Computed values

HSE06 run on Co2 Fe3 O24 P6 V1 (P1) finished: sizes of the largest moments within atomic spheres (Fe) = 4.05 μB, sizes of the largest moments within atomic spheres (Co) = 2.70 μB
HSE06 run on Mg2CoNb2O8 (C2/c) finished: sizes of the largest moments within atomic spheres (Co) = 2.63 μB
HSE06 run on Cs3LaF7 (Cm) finished: sizes of the largest moments within atomic spheres (F) = 0.55 μB
HSE06 run on Ag1 O12 Ru3 (R3c) finished: sizes of the largest moments within atomic spheres (Ru) = 0.15 μB